DFT results

Compound & Functional & Remark & Result \\
\hline
Zr(0001)/CaO(001) & r2SCAN+rVV10 & this method failed a lab check: a work of adhesion's change between two substrates & work of separation 1.14 J m⁻²; work of adhesion (capped at twice the metal surface energy) 1.14 J m⁻²; contact angle θ 114 deg \\
hexagonal WS$_{2}$(0001)/orthorhombic CaSc$_{2}$O$_{4}$(100) & r2SCAN+rVV10 & - & work of separation 0.425 J m⁻²; smallest cross-interface atomic separation 3.04 angstrom; interfacial dipole shift 0.279 eV \\
cubic ZnS(110)/tetragonal BAsO$_{4}$(100) & r2SCAN+rVV10 & - & work of separation 0.311 J m⁻²; smallest cross-interface atomic separation 2.02 angstrom; interfacial dipole shift -0.586 eV \\
cubic MgO(100)/rhombohedral RbTbS$_{2}$(0001) & r2SCAN+rVV10 & - & work of separation 0.141 J m⁻²; smallest cross-interface atomic separation 3.80 angstrom; interfacial dipole shift 0.147 eV \\
orthorhombic SrHfO$_{3}$(001)/cubic GaAs(110) & r2SCAN+rVV10 & - & work of separation 1.29 J m⁻²; smallest cross-interface atomic separation 1.93 angstrom; interfacial dipole shift -1.46 eV \\
P63mc PbI2(0001) [4H polytype] on R-3m CsICl2(01-12), fit 2 & r2SCAN+rVV10 & - & work of separation 0.145 J m⁻²; smallest cross-interface atomic separation 3.49 angstrom; interfacial dipole shift -0.152 eV \\
tetragonal BiOCl(001)/cubic BaS(100) & r2SCAN+rVV10 & - & work of separation 0.285 J m⁻²; smallest cross-interface atomic separation 3.25 angstrom; interfacial dipole shift 0.655 eV \\
P6/mmm YGa2(10-11) on Pnma CaSnO3(001) & r2SCAN+rVV10 & this method failed a lab check: work of separation & work of separation 2.07 J m⁻² \\
trigonal SrSb$_{2}$O$_{6}$(10$\bar{1}$1)/rhombohedral Al$_{2}$O$_{3}$(01$\bar{1}$2) & r2SCAN+rVV10 & - & work of separation 1.69 J m⁻²; smallest cross-interface atomic separation 1.80 angstrom; interfacial dipole shift 0.233 eV \\
rhombohedral PtTe(0001)/hexagonal CdBr$_{2}$(0001) & r2SCAN+rVV10 & this method failed a lab check: work of separation & work of separation 0.289 J m⁻² \\
cubic LiI(110)/tetragonal BaTiO$_{3}$(100) & r2SCAN+rVV10 & - & work of separation 0.693 J m⁻²; smallest cross-interface atomic separation 2.12 angstrom; interfacial dipole shift 1.36 eV \\
cubic Rb$_{2}$PbCl$_{6}$(100)/orthorhombic Si$_{2}$N$_{2}$O(110) & r2SCAN+rVV10 & - & work of separation 0.588 J m⁻²; smallest cross-interface atomic separation 2.14 angstrom; interfacial dipole shift -2.12 eV \\
P63/mmc Ti3Al(0001) on F-43m SiGe(110) & r2SCAN+rVV10 & this method failed a lab check: work of separation & work of separation 3.23 J m⁻² \\
cubic NaF(100)/cubic PbTe(100) & r2SCAN+rVV10 & - & work of separation 0.286 J m⁻²; smallest cross-interface atomic separation 3.00 angstrom; interfacial dipole shift -0.920 eV \\
cubic V$_{3}$Si(100)/cubic MgO(100) & r2SCAN+rVV10 & this method failed a lab check: work of separation & work of separation 1.35 J m⁻² \\
P21/c HfO2(11-1) on Cmce P(010) & r2SCAN+rVV10 & - & work of separation 0.407 J m⁻²; smallest cross-interface atomic separation 2.61 angstrom; interfacial dipole shift 0.0293 eV \\